Computed values

Ta4VMoC4 (P-1, triclinic), point defect Sc_Ta (site 2 of 2), 1 in 12 / DFT (r2SCAN) / substitutional energy: -0.31 eV
L12 Pt3In (Pm-3m), Au substituting for Pt, 1 in 24 / hybrid DFT (HSE06) (remark: doubtful: it includes the strain energy of another functional's geometry) / substitutional energy: 0.37 eV
Ta2FeB2 (P4/mbm, tetragonal), point defect P_B, 1 in 12 / DFT (r2SCAN) / substitutional energy: 0.48 eV
NaMgSb (P4/nmm, tetragonal), point defect Te_Sb, 1 in 16 / DFT (r2SCAN) / substitutional energy: 0.17 eV
zinc-blende GaP (F-43m), Re substituting for Ga, 1 in 16 / DFT (r2SCAN) / substitutional energy: 2.41 eV
Ca3Ni4Cu4 (I-42m), Ag substituting for Cu, 1 in 12 / OFR2 (remark: doubtful: it includes the strain energy of another functional's geometry) / substitutional energy: 0.09 eV
LaSF (lanthanum sulfofluoride) (P-6m2, hexagonal), point defect O_F, 1 in 18 / hybrid DFT (HSE06) (remark: doubtful: it includes the strain energy of another functional's geometry) / substitutional energy: 3.46 eV
Ag2MnSnS4 (I-4, tetragonal), point defect Al_Sn, 1 in 4 / r²SCAN+rVV10 / substitutional energy: -1.34 eV